DFT results

r²SCAN gives potassium tetrafluoroaluminate (space group P4/mbm, #127) an average QTAIM atomic volume of K of 19.5 Å3, an average QTAIM atomic volume of Al of 3.0 Å3 and an average QTAIM atomic volume of F of 13.8 Å3.

r²SCAN predicts that the 193Ir Mössbauer spectrum of Ir2CoGa (space group P4/mmm) has an Ir IS vs. Ir metal of -0.72 mm/s.